{"formula": "Cu₂ZnSnSe₂S₂", "sg": "#42", "xc": "r2SCAN + spin-orbit coupling", "remark": "The undoped crystal's own electrons and holes change the coefficient by 10 μV/K or more up to 10¹⁸ per cm³ at 300 K, up to 10¹⁹ at 600 K and up to 10²⁰ at 900 K, and the second set's often at heavier doping and lower temperature too. Those values, of which some even have their sign reversed, hang on the gap, and on giving electrons and holes the same relaxation time. r2SCAN usually makes a gap too narrow. HSE06 gives these bands a gap of 0.82 eV", "S_undoped(300 K) with DOS scattering [μV/K]": -227, "S_undoped(600 K) with DOS scattering [μV/K]": -112, "S_undoped(900 K) with DOS scattering [μV/K]": -76}
{"formula": "SrBiO₂Br", "sg": "#63", "xc": "DFT (r2SCAN)", "E_f [eV per atom]": -2.14}
{"formula": "KMnBr3", "sg": "Pnma", "xc": "r2SCAN+U+rVV10", "highest phonon frequency ω_max [cm^-1]": 229, "frequency of the uppermost LO branch as q → 0 [cm^-1]": 229, "average phonon frequency [cm^-1]": 109, "Debye temperature θ_D from the average phonon frequency [K]": 209, "maximum phonon gap width Δω_max [cm^-1]": 0, "zero-point vibrational energy [meV atom⁻¹]": 20.3}
{"formula": "ABW-type RbAlSiO₄", "xc": "DFT (r2SCAN)", "Rb-projected mean phonon frequency [cm^-1]": 72, "Al-projected mean phonon frequency [cm^-1]": 498, "Si-projected mean phonon frequency [cm^-1]": 604, "O-projected mean phonon frequency [cm^-1]": 496}